First-principles data

| Crystal | Space group | System | Theory | Remark | Result |
|---|---|---|---|---|---|
| tolovkite (IrSbS) | P213 | (001) surface, 12.1 Å film | TASK | - | calculated minimum direct band gap 0.850 eV |
| ClCuIn2Se3 | Cm | - | PBEsol | - | Debye temperature derived from elastic moduli 176.4 K |
| Hf2NTaTi | P4/mmm | neutral Ta antisite on the Ti site, 30 atoms per supercell | PBEsol | - | DOS near E_F (about ±0.4 eV) 0.728 states/eV per atom |
| CdI2-type Se2Sn | - | Na incorporated on the Sn sublattice, substituted fraction x = 1/9 | r2SCAN+D3(BJ) | - | a 3.897 Å; lattice parameter c 5.830 Å; average distance from the dopant site to its 6 nearest neighbors 2.900 Å; relative change in mean atomic volume -3.040 % |
| CaPtSi | Pnma | (010) surface plane, film 8.7 angstroms in thickness | HSE06 | - | work function Φ 3.48 eV |
| Pb2SnS2Se | Pm | Br substituting for S (site 4 of 4), 1 in 8 | MACE-MPA-0 (machine-learned potential) | - | substitution energy E_sub -0.25 eV |
| LaCu6In6 | C2/m | - | BLYP | - | DOS near E_F (about ±0.4 eV) 0.293 states/eV per atom |
| Al3IrPd2Y3 | P31m | Pt incorporated on the Pd sublattice, substituted fraction x = 1/6 | r2SCAN | - | substitution energy E_sub -0.94 eV |
| BaPd2Ga | R-3m | (11-20) surface, 4.4 Å film | PBEsol | doubtful | DOS near E_F (about ±0.2 eV) 0.664 states/eV per atom |
| ZrW2MoS8 | Pmm2 | - | optB88-vdW | - | calculated energy gap 0.00 eV |
| RhAu2Zn3 | P4/mmm | (110) surface, 8.6 Å film | GAM | doubtful | DOS near E_F (about ±0.2 eV) 0.362 states/eV per atom |
| AgAl6NiPt2 | P3m1 | - | SOGGA | - | DOS near E_F (about ±0.2 eV) 0.200 states/eV per atom |